Simulation summary

first-order saddle point on the gas-phase protolysis pathway from Ta(NH2)2Br3 + NH3 to Ta(NH2)3Br2 + HBr, singlet path by ωB97X-D3(BJ) -> breaking Ta–Br bond length 3.96 angstrom, Ta–Br Mayer BO (bond being broken) 0.08, breaking H–N bond length 1.50 angstrom, H–N Mayer BO (bond being broken) 0.25, forming Ta–N bond length 2.08 angstrom, Mayer bond order between the bond-forming Ta and N atoms 0.90
first-order saddle point on the gas-phase protolysis pathway from Ta(OH)2Br3 + H2O to Ta(OH)3Br2 + HBr, singlet path, step 1 of 2 by ωB97X-D3(BJ) -> Ta–Br distance (bond broken in the reaction) 3.52 angstrom, Mayer bond order of the reaction's scissile Ta–Br bond 0.22, H–O distance (bond broken in the reaction) 1.02 angstrom, Mayer bond order of the reaction's scissile H–O bond 0.80, tantalum–oxygen distance for the bond that the reaction forms 2.22 angstrom, Ta–O Mayer BO (bond made in the reaction) 0.46